Simulation summary

With transition-state theory on r2SCAN+rVV10, we obtain for the reaction [C2H3O2]* + Mo(CO)6 → [C2H3O2]Mo(CO)5* + CO at a full inhibitor layer of acetic acid (bound by AcOH + NH2* → C2H3O2* + NH3; 4.3 per nm²) on a-Si3N4 with 4.3 NH2/nm² and 4.3 NH/nm² (1.16 nm² cell, gas at 10 Pa) (remark: not checked against measurements; its edge-sharing tetrahedra may be unusually reactive; one patch of a glass that a learned potential made; the slab has a lower form; with estimated vibrations) a lg(r_net / s⁻¹) per site, competing pathways excluded, T = 150 °C of -9.3, a lg(r_net / s⁻¹) per site, competing pathways excluded, T = 250 °C of -7.6 and a lg(r_net / s⁻¹) per site, competing pathways excluded, T = 350 °C of -6.4. With transition-state theory on rev-vdW-DF2//r2SCAN+rVV10, we obtain for the reaction O-H* + Hf(MeCp)2Me(OMe) → O-Hf(MeCp)2Me* + MeOH (Hf(MeCp)2Me(OMe) = methoxo(methyl)bis(methylcyclopentadienyl)hafnium) at a full inhibitor layer of (dimethylamino)trimethylsilane (bound by SiMe3(NMe2) + H* → SiC3H9* + C2H7N; 2.8 per nm²), less one molecule per cell, on amorphous SiO2 with 4.1 OH per nm² (1.45 nm² cell, gas at 10 Pa) (remark: not checked against measurements; an unconfirmed saddle; one patch of a glass that a learned potential made; the separated products may be too high; the slab has a lower form; with estimated vibrations) a lg(r_net / s⁻¹) per site, competing pathways excluded, T = 150 °C of -5.4, a lg(r_net / s⁻¹) per site, competing pathways excluded, T = 250 °C of -4.6 and a lg(r_net / s⁻¹) per site, competing pathways excluded, T = 350 °C of -4.3.